DFT results

Compound	System	Functional	Result
prereaction complex for gas-phase formation of NbCl2F3 and HF from NbClF4 and HCl by protonolysis	spin singlet	ωB97X-D3(BJ)	entropy at 298 K and 1 bar relative to the separated reactants -121.3 J/(mol K); total Hirshfeld charge on the first reactant's atoms -0.18 e
pre-reaction complex of the gas-phase protonolysis NiCl2 + HN(CH3)2 → Ni(N(CH3)2)Cl + HCl	triplet state	ωB97X-D3(BJ)	entropy at 298 K and 1 bar relative to the separated reactants -138.9 J/(mol K); total Hirshfeld charge on the first reactant's atoms -0.30 e; net spin population on the first reactant's atoms 1.90
reactant complex of the gas-phase abstraction Ir(acac)3 + CH3 → Ir(CH3C(O)CHC(CH2)O)(acac)2 + CH4	doublet; acac: acetylacetonate	ωB97X-D3(BJ)	entropy at 298 K and 1 bar relative to the separated reactants -93.4 J/(mol K); total Hirshfeld charge on the first reactant's atoms 0.02 e; net spin population on the first reactant's atoms 0.03
reactant complex of the gas-phase abstraction Co(tmeda)Cl2 + Cl → Co(CH3N(CH3)CH2CHN(CH3)CH3)Cl2 + HCl	triplet; tmeda: tetramethylethylenediamine	ωB97X-D3(BJ)	entropy at 298 K and 1 bar relative to the separated reactants -151.3 J/(mol K); Co-Cl distance (additional bond between the two reactants) 2.22 Å; Co-Cl Mayer bond order (additional bond between the two reactants) 0.88; total Hirshfeld charge on the first reactant's atoms 0.27 e; net spin population on the first reactant's atoms 1.90